| Formula | Symmetry | Case | Functional | Remark | Result |
|---|---|---|---|---|---|
| InGaZnO4 in a low-density amorphous state at 5.53 g/cm³ | - | Zn atom (bonded to 4 O at 1.99 to 2.11 Å), melt-quench model no. 3, without defects | LAK on r2SCAN geometries | such values missed their lab check; a learned potential made the glass | ⁶⁷Zn quadrupole coupling C_Q (eQV_zz/h) -11.9 MHz |
| diamond cubic Si | Fd-3m | In on Si's site next to interstitial H, charge 0, atom: In with 1 H at 1.88 Å and 3 Si at 2.48 to 2.51 Å, part of the defect | HSE06 ΔSCF on r2SCAN geometries | such values missed their lab check, which had only other elements; one k-point can split like atoms by about 0.3 eV | In 3d core-level shift with respect to In_Si in the -1 charge state 0.99 eV |
| process e⁻ + SnCl3(NH2) → SnCl3⁻ + NH2 (DEA, gas phase) | - | - | r2SCAN-D4//ωB97X-D3(BJ) | not checked against measurements | 0 K thermochemical threshold energy -1.21 eV |
| the gas-phase dissociation IrOI2 → IrI2 + O | - | - | PBE0-D3(BJ)//ωB97X-D3(BJ) | not checked against measurements | bond dissociation energy D_0 4.34 eV |
| F2 on O-precovered Ru(0001) (quarter monolayer, hcp hollows, 2×2 periodicity) | - | coverage 0.99 per nm², reacted: split into 2 × F (on Ru), 1 F-F bond opened | r2SCAN+rVV10 | - | change in nonlocal dispersion energy on adsorption -0.18 eV |
| CaCu5 | P6/mmm | (11-20) top surface, current in that plane and perpendicular to [0001], single crystal with fully diffuse surfaces | r2SCAN + a Boltzmann size-effect model | not checked against measurements; its bulk resistivity comes from a calculation that missed its lab check | 295 K resistivity of a 5 nm-thick film 20.7 micro-ohm cm; 295 K resistivity of a 10 nm-thick film 14.3 micro-ohm cm; 295 K resistivity of a 20 nm-thick film 10.7 micro-ohm cm |
| wurtzite AlN with 8.33% Er on the cation sublattice | - | stress-free, Al44Er4N48 SQS supercell, one configuration | DFT (LDA) | the same calculation in r2SCAN+rVV10 missed its lab check | ε∞ perpendicular to c 4.75; optical dielectric constant along the c-axis 4.95 |
| HF on the bare IrO2(110) surface | - | coverage 0.83 per nm², reacted: split into F (on Ir) and H (on O), 1 F-H bond opened | r2SCAN+rVV10 | this method missed its lab check; the thin slab distorts | reactive chemisorption energy, gas-phase reference (negative = exothermic) -2.40 eV |